Calculated properties

- rutile TiO2, oxygen vacancy, charge +1, spin 1/2, about Cs symmetry, nucleus: Ti with 5 O at 1.75 to 1.98 Å, 2.84 Å from the atom with the most spin: PBEsol on HSE06 geometries (remark: not checked against measurements; the defect's images may have set the spin's place; its structure isn't quite that of the measured centre) C_Q(⁴⁷Ti) 46.8 MHz
- m-HfO2, oxygen vacancy next to a substitutional titanium impurity at the hafnium site, charge -1, spin 1/2, on the O site with 3 Hf at a mean 2.08 Å, about C1 symmetry, nucleus: Ti with 6 O at 2.04 to 2.41 Å, part of the defect and with the most spin: r2SCAN on HSE06 geometries (remark: not checked against measurements) C_Q(⁴⁷Ti) -22.3 MHz
- beta-Si3N4 [P63/m], substitutional titanium impurity at the silicon site, charge -2, spin 1, about Cs symmetry, nucleus: Ti with 5 N at 1.96 to 2.67 Å, part of the defect and with the most spin: DD-PBE0 on HSE06 geometries (remark: not checked against measurements; the sign means little, as η is near 1) C_Q(⁴⁷Ti) -28.8 MHz
- 4H-SiC [P63mc], silicon vacancy next to a substitutional titanium impurity at the silicon site, 4H polytype, charge -3, spin 1/2, on the hexagonal site of Si and the quasi-cubic site of Si, about C1 symmetry, nucleus: Ti with 4 C at 1.85 to 2.19 Å, part of the defect, 4.32 Å from the atom with the most spin: DD-PBE0 on HSE06 geometries (remark: not checked against measurements) C_Q(⁴⁷Ti) -48.9 MHz
- ordered Hf0.5Zr0.5O2 [Pc], substitutional titanium impurity at the hafnium site, polar orthorhombic phase, Hf and Zr in alternate (001) planes, charge -1, spin 1/2, about C1 symmetry, nucleus: Ti with 7 O at 2.03 to 2.42 Å, part of the defect and with the most spin: DD-PBE0 on HSE06 geometries (remark: not checked against measurements) C_Q(⁴⁷Ti) 60.1 MHz